hafnium zirconate (HfZrO4) (Pmmn), (100) surface plane, 7.2 Å film
functional: GGA-PBE
remark: doubtful: it includes the strain energy of another functional's geometry
γ_surf: 1.02 J/m²

L12 AlFe3, (111) surface plane, 8.3 Å film
functional: MACE-MPA-0 (machine-learned potential)
γ_surf: 1.96 J/m²

Fe2Ni3 (C2/m), (100) surface plane, 7.2 Å film
functional: MACE-MPA-0 (machine-learned potential)
γ_surf: 2.52 J/m²

Ta2Mo3 (Fmmm), (010) surface plane, 9.2 Å film
functional: LDA (VWN)
remark: doubtful: it includes the strain energy of another functional's geometry
γ_surf: 2.96 J/m²

MnNi2Ge2 (Cmcm), (001) surface plane, 14.9 Å film
functional: PET-OMat-S (machine-learned potential)
γ_surf: 0.83 J/m²

trinickel silicide (Ni3Si) (Pm-3m), (111) surface plane, 10.0 Å film
functional: GGA-PBEsol
γ_surf: 2.26 J/m²

CdZnS2 (P3m1), (11-20) surface, 3.9 Å film
functional: GGA-PBEsol
γ_surf: 0.34 J/m²

NbPSe (Immm), (100) surface plane, 5.1 Å film
functional: r2SCAN meta-GGA
remark: doubtful: it includes the strain energy of another functional's geometry
γ_surf: 1.22 J/m²